Calculated properties

a free-standing (100) film of 6 cation layers cut from antipolar orthorhombic (Pbca) HfO2, indexed on a 10.0 × 5.2 × 5.0 Å cell, at +1.5% biaxial strain, bare
functional: one-shot HSE06 on r2SCAN+rVV10 orbitals and geometries
remark: this method missed its lab check; it may have no barrier to the lower form; only metastable; the k-mesh can miss a band edge
ionization energy from the bulk VBM averaged over both surfaces: 8.83 eV

dissociative attachment process e + GeCl2I2 → Cl + GeClI2⁻ in the gas phase
functional: PBE0-D3(BJ)//ωB97X-D3(BJ)
remark: not checked against measurements
0 K thermochemical limit for the reaction: -0.18 eV